Computed values

DFT (LDA) gives PbZnO2 in P4mm (remark: doubtful) an electron effective mass of 0.38 m_e.
PET-MAD-S 1.6 (machine-learned potential) predicts that AgGeF6 in P-1 has a lowest optical phonon at the zone centre (negative if imaginary) of 90.53 cm⁻¹.
DFT-PBE predicts that LiSr2InSb2 in Pmn2_1 (sheared by +1.5% between the [010] and [001] axes) has a mean distance to the nearest neighbour of 3.074 Å, a shortest distance from Li to its first shell of neighbours of 2.824 Å and a longest distance from Li to its first shell of neighbours of 2.888 Å.
DFT (LDA) gives SnSi2CGe2 in Imm2 (+1.6% uniaxial strain along [010]) a theoretical band gap of 0.00 eV.
rev-vdW-DF2 predicts that Mo4STe7 in Cm (ε_biax = -2% in the (001) plane) has a lattice constant a of 28.02 Å, a lattice constant b of 3.416 Å, a lattice constant c of 6.070 Å, a density of 7.644 g/cm³, a mean distance to the nearest neighbour of 2.643 Å and a shortest distance from Te to its first shell of neighbours of 2.707 Å.
DFT-PBE predicts that V6Co8Ni8Ge7 in Fm-3m has a formation energy of -0.18 eV/atom.
DFT-PBEsol predicts that CdZn4S5 in R3m (ε_[0001] = +2.25%, uniaxial) has a mean transverse strain of -0.600 %.
rSCAN gives Sn2AlTaO6 in P4/mmm a volume of 12.0 Å³/atom.